Formula; Space group; Case; Theory; Remark; Result; measured
ThHg2; P63/mmc; (11-20) surface, 4.8 Å film; DFT-r2SCAN; -; electronic density of states near the Fermi level (within about 0.4 eV) 1.188 states/eV per atom; -
Ga₂AlSb₃ (112̄0) surface; P3m1; 8.8 Å film; HSE06@PBE; -; ionization energy 5.0 eV; -
In₄GaP₂As₃ (100) surface; Imm2; 8.5 Å film; DFT-r2SCAN; -; electron affinity (EA) 4.0 eV; -
TlGaTe₂; I4/mcm; -; DFT-r2SCAN; -; incompressibility 25 GPa; -
Sc₂AlInN₄; P2/m; aluminum-site titanium, 1 in 4; optB88-vdW; doubtful; "M_tot per cell 0.092 Bohr magnetons; max. atomic spin moment m_s 0.052 Bohr magnetons"; -
TiCrAlC; P3̄m1; -; DFT-PBE; -; electronic density of states near the Fermi level (within about 0.2 eV) 0.481 states/eV per atom; -
KCNS; Pbcm; potassium-site calcium, 25% Ca; DFT-r2SCAN; -; "calculated largest gap near E_F 3.554 eV; calculated occupied-unoccupied gap 0.000 eV"; -
GaAlNP; P3m1; neutral gallium-on-phosphorus antisite (next to 3 Al and 1 Ga), under +0.8% of biaxial strain in the (0001) plane, 32-atom cell; DFT-PBE; -; "average outward relaxation of the first-neighbor shell around the defect 0.069 Å; maximum host-atom displacement Δr_max 0.093 Å"; -
ilmenite-type MgGeO₃ (0001) surface; -; 18.3 Å film; PBE+rVV10L; doubtful: it includes the strain energy of another functional's geometry; surface formation energy 1.2 J/m²; -
TaNb2N3; P-6m2; neutral Nb-on-Ta antisite, 24-atom cell, from the pure elements; PET-MAD-S 1.6 (machine-learned potential); -; formation energy 0.0 eV; -
GaAlAs₂ (010) surface; Cm; 4.0 Å film; HSE06@PBE; -; electron affinity (EA) 3.4 eV; -
TiAg (100) surface; P4/nmm; 8.5 Å film; DFT (LDA); -; "average nearest-neighbor distance ⟨d_NN⟩ 2.696 Å; vertical distance between the film's topmost and bottommost nuclei 7.086 Å; separation of the closest pair of atoms 2.612 Å"; -
TiMnGa₂ (110) surface; Pmmm; 8.8 Å film; PW91; -; E_vac − E_F 4.4 eV; -
Al₄PAs₂Sb; R3m; neutral arsenic monovacancy (site 2 of 2), 32-atom cell, from the pure elements; DFT-PBEsol; doubtful; formation energy 3.3 eV; -
SnSi5C6; P3m1; -; DFT-PBEsol; -; formation energy per atom 0.0 eV/atom; -
α-SnO; P4/nmm; 2D sheet, 1 layer; rev-vdW-DF2; -; electron affinity (EA) 2.6 eV; SnO (P4/nmm): electron affinity = 3.8 eV (printed film about 4 nm thick, UPS)